DFT results

Compound & System & Method & Remark & Charge state stable throughout the band gap of ZnO [e] \\
\hline
interstitial H near the interface of amorphous Al2O3 on ZnO(11-20) & 2.3 Å into ZnO from interface 1, charge +1 configuration bonded to 1 O, charge -1 configuration bonded to 2 Zn & HISS & one site in one model; shallow levels aren't counted & 1 \\